First-principles data

Formula  Case  Functional  Bi–N_ring bond distance [Å]  r_min(Bi–O_water) [Å]  Longest Bi–OH2 bond length [Å]
aqueous-phase [Bi(C₆H₅N₃)(H₂O)₈]3+  tricapped trigonal prismatic, singlet, ligand bound by 1 ring N, protonated at ring N; ligand, in any protonation state: benzotriazole  B3LYP-D4/C-PCM with no outer waters  2.556  2.523  2.650